| crystal | space group | method | result |
|---|---|---|---|
| orthorhombic barium zirconium fluoride (BaZr<sub>2</sub>F<sub>11</sub>) | Ibam | r²SCAN | mean Bader basin volume (Ba) 24.4 Å³; mean Bader basin volume (Zr) 9.8 Å³; mean Bader basin volume (F) 15.9 Å³ |
| tetragonal palladium gallium arsenide (Pd<sub>5</sub>GaAs) | P4/mmm | r²SCAN | mean Bader basin volume (Pd) 16.3 Å³; mean Bader basin volume (Ga) 12.2 Å³; mean Bader basin volume (As) 14.3 Å³ |
| tetragonal Ba<sub>4</sub>GeBi<sub>4</sub> | P4<sub>2</sub>/nmc | r2SCAN+rVV10 | mean Bader basin volume (Ba) 31.6 Å³; mean Bader basin volume (Ge) 22.9 Å³; mean Bader basin volume (Bi) 55.5 Å³ |
| rhombohedral lithium osmate | R-3c | r²SCAN | mean Bader basin volume (Li) 3.1 Å³; mean Bader basin volume (Os) 10.7 Å³; mean Bader basin volume (O) 11.9 Å³ |
| orthorhombic mercury lead phosphide (HgPbP<sub>14</sub>) | Pnma | r²SCAN | mean Bader basin volume (Hg) 26.1 Å³; mean Bader basin volume (Pb) 29.3 Å³; mean Bader basin volume (P) 21.8 Å³ |
| rock salt neptunium phosphide | - | r²SCAN | mean Bader basin volume (Np) 21.3 Å³; mean Bader basin volume (P) 26.5 Å³ |
| Ce(AsO4)Cl | C2/m | r²SCAN | mean Bader basin volume (Ce) 15.6 Å³; mean Bader basin volume (As) 7.8 Å³; mean Bader basin volume (O) 15.4 Å³; mean Bader basin volume (Cl) 28.7 Å³ |
| tetragonal LaRh<sub>2</sub>Sn<sub>2</sub> intermetallic | I4/mmm | r²SCAN | mean Bader basin volume (La) 23.3 Å³; mean Bader basin volume (Rh) 21.4 Å³; mean Bader basin volume (Sn) 22.3 Å³ |